According to r2SCAN, Ni7Sn (P-6m2) (-3.6% (0001) biaxial strain) has a relative change in the (0001) interplanar spacing of 2.673 %.